r²SCAN+rVV10 gives NaNCO (R3m, No. 160) (external pressure of 2.5 GPa) a mean electron effective mass of 0.61 electron masses.
BEEF-vdW gives Cd$_{3}$MgS$_{3}$Se (Cm, No. 8) a mean electron effective mass of 0.15 electron masses.
HSE06+D3(BJ) gives Sn$_{3}$ZrSSe$_{7}$ (P3m1, No. 156) a mean electron effective mass of 0.42 electron masses.
r²SCAN gives KNa2TlBrCl3 (Pm) a mean electron effective mass of 0.75 electron masses.
r²SCAN gives ZnAu$_{2}$SiS$_{4}$ (I$\bar{4}$2m, No. 121) a mean electron effective mass of 0.15 electron masses.
r²SCAN-L gives Mg$_{6}$SSe$_{2}$Te$_{3}$ (Pm, No. 6) a mean electron effective mass of 0.25 electron masses.
HISS gives Ga$_{3}$CuSb$_{2}$Te$_{2}$ (P$\bar{4}$m2, No. 115) (remark: doubtful) a mean electron effective mass of 0.08 electron masses.
r²SCAN predicts that Al$_{4}$GeO$_{8}$ (C2/m, No. 12) has a mean electron effective mass of 0.43 electron masses.
r²SCAN predicts that SnAlO$_{3}$ (P$\bar{3}$1m, No. 162) has a mean electron effective mass of 0.35 electron masses.
HLE16 gives TaLuO$_{4}$ (Cmc2$_{1}$, No. 36) a mean electron effective mass of 1.62 electron masses.
LDA gives AlRb$_{2}$H$_{5}$ (P4/mmm, No. 123) a mean electron effective mass of 0.46 electron masses.
PBEsol gives GaPOS3 (P1) (remark: doubtful) a mean electron effective mass of 0.80 electron masses.
vdW-DF-C09 gives ZnPb$_{5}$Se$_{2}$Te$_{4}$ (P3m1, No. 156) a mean electron effective mass of 0.41 electron masses.
r²SCAN+D4+SOC predicts that ThNa$_{2}$K$_{2}$S$_{4}$ (C2/m, No. 12) (remark: doubtful) has a mean electron effective mass of 1.11 electron masses.
mTASK predicts that IrHfLiGe (F$\bar{4}$3m, No. 216) has a mean electron effective mass of 0.45 electron masses.
PBEsol+D3(BJ) predicts that Sn$_{2}$Mg$_{2}$P$_{3}$As (C2, No. 5) has a mean electron effective mass of 0.12 electron masses.
r²SCAN gives Mg3GeN3 (R-3) a mean electron effective mass of 1.02 electron masses.
PBEsol gives Zn2Sn2GeO8 (C2) a mean electron effective mass of 0.23 electron masses.
SOGGA gives Rb$_{4}$HClBr$_{2}$ (P2/m, No. 10) (remark: doubtful) a mean electron effective mass of 0.83 electron masses.
PBEsol gives Al3As2Bi (Imm2) a mean electron effective mass of 0.06 electron masses.
PBEsol gives Zn$_{4}$Mg$_{2}$Se$_{5}$Te (P3m1, No. 156) a mean electron effective mass of 0.12 electron masses.
LDA gives VAlO$_{4}$ (F$\bar{4}$3m, No. 216) a mean electron effective mass of 3.03 electron masses.
r²SCAN+rVV10 gives SnTiZrS$_{6}$ (Cm, No. 8) a mean electron effective mass of 0.74 electron masses.
r²SCAN+D3(BJ)-ATM predicts that Zn$_{3}$Cd$_{2}$S$_{3}$Se$_{2}$ (Imm2, No. 44) has a mean electron effective mass of 0.15 electron masses.